Simulation summary

Formula, Method, Remark, Result, experiment
BaF2(111)/SiS2(100) stack, r2SCAN+rVV10 with HSE06 band edges, -, valence band offset Ev(BaF2) − Ev(SiS2) -2.43 eV; conduction band offset Ec(BaF2) − Ec(SiS2) 2.53 eV, -
SrMg2N2(0001)/AgAlSe2(103) stack, r2SCAN+rVV10 with HSE06 band edges, -, valence band offset Ev(SrMg2N2) − Ev(AgAlSe2) 1.45 eV; conduction band offset Ec(SrMg2N2) − Ec(AgAlSe2) 2.08 eV, -
Si(110)/Ga2AsP(100) [zincblende (110)] stack, r2SCAN+rVV10 with dielectric-dependent hybrid r2SCAN band edges, not checked against measurements, valence band offset Ev(Si) − Ev(Ga2AsP) 0.04 eV; conduction band offset Ec(Si) − Ec(Ga2AsP) -0.69 eV, -
Si3Ge(112) [diamond structure (110)]/AlInP2(112) [zincblende (110)] stack, HSE06, not checked against measurements, valence band offset Ev(Si3Ge) − Ev(AlInP2) 0.68 eV; conduction band offset Ec(Si3Ge) − Ec(AlInP2) -0.67 eV, -
P2/c YTaO4(001) on Fm-3m Cs2TeCl6(100), r2SCAN+rVV10 with HSE06 band edges, -, valence band offset Ev(YTaO4) − Ev(Cs2TeCl6) -1.24 eV; conduction band offset Ec(YTaO4) − Ec(Cs2TeCl6) 1.20 eV, -
"AlAs(100)/CuBr(100) stack, coincidence cell 2", r2SCAN+rVV10, not checked against measurements, valence band offset Ev(AlAs) − Ev(CuBr) -1.03 eV; conduction band offset Ec(AlAs) − Ec(CuBr) -0.22 eV, -
AlGaAs2(112) [zincblende (110)]/cubic GaN(110) stack, r2SCAN+rVV10 with HSE06 band edges, -, valence band offset Ev(AlGaAs2) − Ev(GaN) 1.53 eV; conduction band offset Ec(AlGaAs2) − Ec(GaN) 0.28 eV, -
GaAs(110)/AlGaAs2(100) [zincblende (110)] stack, r2SCAN+rVV10, not checked against measurements, valence band offset Ev(GaAs) − Ev(AlGaAs2) 0.26 eV; conduction band offset Ec(GaAs) − Ec(AlGaAs2) -0.19 eV, "the interface of GaAs with Ga0.5Al0.5As: valence band offset = 210 meV (GaAs's edge is the higher, deduced from modulation-doped p-channel heterojunction)"
Ba3P2O8(0001)/TiO2(101) (P4_2/mnm) stack, r2SCAN+rVV10 with HSE06 band edges, -, valence band offset Ev(Ba3P2O8) − Ev(TiO2) 2.08 eV; conduction band offset Ec(Ba3P2O8) − Ec(TiO2) 5.77 eV, -
"MgSiAs2(001)/CuBr(100) stack, coincidence cell 2", HSE06, not checked against measurements, valence band offset Ev(MgSiAs2) − Ev(CuBr) -0.58 eV; conduction band offset Ec(MgSiAs2) − Ec(CuBr) -1.01 eV, -
ε-GaSe(0001)/ScN(100) stack, r2SCAN+rVV10 with HSE06 band edges, -, valence band offset Ev(GaSe) − Ev(ScN) -1.25 eV; conduction band offset Ec(GaSe) − Ec(ScN) -0.39 eV, -
Cmcm SnSe(010) on Imma Zn2SnO4(001) [spinel (100)], r2SCAN+rVV10 with HSE06 band edges, -, valence band offset Ev(SnSe) − Ev(Zn2SnO4) 2.62 eV; conduction band offset Ec(SnSe) − Ec(Zn2SnO4) 0.30 eV, -
Fm-3m Rb2PbCl6(111) on Cmcm CaSO4(100), r2SCAN+rVV10 with HSE06 band edges, -, valence band offset Ev(Rb2PbCl6) − Ev(CaSO4) 0.15 eV; conduction band offset Ec(Rb2PbCl6) − Ec(CaSO4) -5.79 eV, -
Zn2SnO4(100) [spinel (110)]/RbLaS2(10-14) stack, r2SCAN+rVV10 with HSE06 band edges, -, valence band offset Ev(Zn2SnO4) − Ev(RbLaS2) -1.64 eV; conduction band offset Ec(Zn2SnO4) − Ec(RbLaS2) -2.25 eV, -
TiO2(101) (I4_1/amd)/Ba3W2O9(01-12) stack, r2SCAN+rVV10 with HSE06 band edges, -, valence band offset Ev(TiO2) − Ev(Ba3W2O9) -0.21 eV; conduction band offset Ec(TiO2) − Ec(Ba3W2O9) -1.54 eV, -
"ZnGeAs2(100)/Ga2AsP(001) [zincblende (100)] stack, coincidence cell 3", r2SCAN+rVV10 with dielectric-dependent hybrid r2SCAN band edges, not checked against measurements, valence band offset Ev(ZnGeAs2) − Ev(Ga2AsP) 0.35 eV; conduction band offset Ec(ZnGeAs2) − Ec(Ga2AsP) -0.52 eV, -
cubic La2O3(110)/SiC2N4(110) stack, r2SCAN+rVV10 with HSE06 band edges, -, valence band offset Ev(La2O3) − Ev(SiC2N4) 0.98 eV; conduction band offset Ec(La2O3) − Ec(SiC2N4) 0.32 eV, -
Zn2PN3(100)/t-HfO2(100) stack, r2SCAN+rVV10 with HSE06 band edges, -, valence band offset Ev(Zn2PN3) − Ev(HfO2) 1.65 eV; conduction band offset Ec(Zn2PN3) − Ec(HfO2) -0.44 eV, -
Ta3N5(001)/MgMoN2(0001) stack, r2SCAN+rVV10 with HSE06 band edges, -, valence band offset Ev(Ta3N5) − Ev(MgMoN2) -1.77 eV; conduction band offset Ec(Ta3N5) − Ec(MgMoN2) -0.82 eV, -
CaBr2(010)/Ca4As2O(001) stack, r2SCAN+rVV10 with HSE06 band edges, -, valence band offset Ev(CaBr2) − Ev(Ca4As2O) -3.15 eV; conduction band offset Ec(CaBr2) − Ec(Ca4As2O) 0.87 eV, -
P42/mnm GeO2(101) on R-3c Ga2O3(10-11), r2SCAN+rVV10 with HSE06 band edges, -, valence band offset Ev(GeO2) − Ev(Ga2O3) 0.39 eV; conduction band offset Ec(GeO2) − Ec(Ga2O3) -0.50 eV, -
ZnTe(110)/cubic CuI(110) stack, HSE06, not checked against measurements, valence band offset Ev(ZnTe) − Ev(CuI) 0.03 eV; conduction band offset Ec(ZnTe) − Ec(CuI) -0.48 eV, -
Si3Ge(112) [diamond structure (110)]/AlP(110) stack, HSE06, not checked against measurements, valence band offset Ev(Si3Ge) − Ev(AlP) 1.34 eV; conduction band offset Ec(Si3Ge) − Ec(AlP) -0.08 eV, -
ZnSnAs2(110)/AgInS2(110) stack, r2SCAN+rVV10, not checked against measurements, valence band offset Ev(ZnSnAs2) − Ev(AgInS2) 0.72 eV; conduction band offset Ec(ZnSnAs2) − Ec(AgInS2) 0.21 eV, -